First-principles data

## zinc-blende Si0.5Ge0.5
DFT-LDA results
remark: doubtful: it includes the strain energy of another functional's geometry
energy relative to the Pmna structure: 1.970 meV/atom

## Sr2HfZrO6 (Fm-3m)
optB88-vdW results
remark: doubtful: it includes the strain energy of another functional's geometry
energy relative to the Pmna structure: 39.27 meV/atom